First-principles data

Calculations on a complex of Be on the Al site and an Al vacancy defect in wurtzite aluminum nitride [P63mc, #186] (charge -1, spin 3/2, about Cs symmetry, nucleus: Al with 4 N at 1.87 to 1.91 Å, 3.67 Å from the atom with the most spin, mean of 2 alike) with hybrid DFT (HSE06) (remark: a state with opposed spins is lower; the ground state is unsure; the isotropic part lacks core polarization) yield a ²⁷Al isotropic hyperfine coupling constant of -8.79 MHz and an axial part b of the aluminum-27 hyperfine interaction (A∥ = A_iso + 2b) of 0.35 MHz. Calculations on Be on the Al site in alpha-aluminum oxide (charge 0, spin 1/2, about C1 symmetry, nucleus: Al with 6 O at 1.85 to 1.96 Å, 1.9 Å from the atom with the most spin) with hybrid DFT (HSE06) (remark: the isotropic part lacks core polarization) yield a ²⁷Al isotropic hyperfine coupling constant of -18.4 MHz and an axial part b of the aluminum-27 hyperfine interaction (A∥ = A_iso + 2b) of 1.06 MHz.